First-principles data

Calculations on magnesium boronitride (Mg3BN3) (No. 123) (under 15 GPa) with B1WC yield a theoretical smallest direct gap of 1.424 eV.
Calculations on cuprite red copper oxide ((111) biaxial strain, ε = -1.5%) with SCAN+rVV10 yield a theoretical band gap of 0.76 eV. Experimentally, unstrained Cu2O (Pn-3m) has a band gap of 2.2 eV (0 K).
Calculations on the gold scandium sulfide AuScS2 (No. 166) with PBEsol yield an energy of formation of -1.20 eV/atom.
Calculations on the Ca-La-Cu compound CaLa2Cu (No. 166) with r2SCAN+rVV10 yield a density of states within about 0.2 eV of the Fermi level of 1.342 states/eV per atom and a mean Fermi velocity of 2.095 10⁵ m/s.
With r2SCAN, we obtain for Ca2MoSeO8 (I-4) a density of 4.162 g/cm³, a mean distance to the nearest neighbour of 1.836 Å, a lattice constant a of 5.157 Å, a lattice constant c of 11.49 Å, a mean distance from Mo to its 4 nearest neighbours of 1.779 Å and a mean distance from Se to its 4 nearest neighbours of 1.660 Å.
With MACE-MPA-0 (machine-learned potential), we obtain for ordered Sr2.5Ca0.5GeO (No. 139) a shear modulus (Hill average) of 39.13 GPa, a Young's modulus (Hill average) of 93.36 GPa, a highest zone-centre vibration of the computed cell of 325.9 cm⁻¹, a Poisson's ratio (Hill average) of 0.193, a longitudinal speed of sound in a polycrystal of 4.860 km/s and a transverse speed of sound in a polycrystal of 2.998 km/s.
Calculations on hcp Fe (P63/mmc) (+1.5% shear strain between [0001] and [1-100]) with PET-OMat-S (machine-learned potential) yield an energy relative to the unstrained cell of 0.793 meV/atom and a shear stress of 1.639 GPa.
Calculations on Ti3Mo2Ni (P4/mmm) with r2SCAN yield an energy of formation of -0.18 eV/atom.
Calculations on the Ti-Mo-Ni-Zn compound TiMoNi2Zn2 (No. 164) with r2SCAN yield a phonon-limited resistivity at 300 K of 27.9 μΩ cm.
Calculations on 10H-ZnS (P63mc) (-2.4% biaxial strain in the (0001) plane, other dimensions held) with HSEsol yield a theoretical smallest direct gap of 3.410 eV. In the lab, unstrained ZnS (β, F-43m) shows a band gap of 3.66 eV.
With LDA, we obtain for the barium copper aluminum silicide BaCuAlSi2 (No. 119) (+1.6% strain along [001], no Poisson relaxation) (remark: without LO-TO splitting) a top optical phonon of 360 cm-1.
With mTASK, we obtain for K2FeGeTe4 (No. 121) ([001] axis strained uniaxially by -1%) a net moment of 0.50 μB/atom.
With PBEsol, we obtain for LiGeF3 (No. 160) (remark: without LO-TO splitting) a top optical phonon of 463 cm-1.
With PET-OMat-S (machine-learned potential), we obtain for In2Ga2NSb3 (No. 25) a volume of 27.2 Å³/atom.
With QSGW, we obtain for InAl2AsP2 (No. 156) a theoretical band gap of 2.36 eV.
Calculations on the lanthanum gold zinc boride LaAu2Zn2B (No. 123) with MACE-MPA-0 (machine-learned potential) yield a shear modulus (Hill average) of 35.98 GPa, a Young's modulus (Hill average) of 95.79 GPa, an elastic constant C11 of 166.2 GPa, an elastic constant C12 of 55.79 GPa, an elastic constant C13 of 68.16 GPa and an elastic constant C33 of 135.6 GPa.
Calculations on Sc3AsS2 (No. 71) with HSE06 yield a volume of 18.4 Å³/atom.
Calculations on the Hf-Pt compound HfPt3 (No. 221) (fixed VPt3 cell) with HSE06 yield a lowest optical phonon at the zone centre (negative if imaginary) of 139.7 cm⁻¹.
Calculations on CsIrTe2 (R-3m) with r2SCAN yield a lowest optical phonon at the zone centre (negative if imaginary) of 50.06 cm⁻¹, a mean electronic relative permittivity of 10.87 and a long-wavelength refractive index (mean over directions) of 3.296.
With PBE0, we obtain for AsNO (Cc) a theoretical band gap of 5.03 eV.
With PBEsol, we obtain for ordered CdGeAs1.5P0.5 (No. 5) a transverse speed of sound in a polycrystal of 2.387 km/s and an elastic Debye temperature of 274.1 K.
Calculations on Zn2PAt (No. 122) with r2SCAN yield a hole mass (harmonic mean over directions) of 0.269 m_e.
With rVV10, we obtain for ordered PdSe1.75S0.25 (No. 156) a volume of 20.7 Å³/atom.
Calculations on MnAu2Ga (Fm-3m) with r2SCAN yield a volume of 16.4 Å³/atom.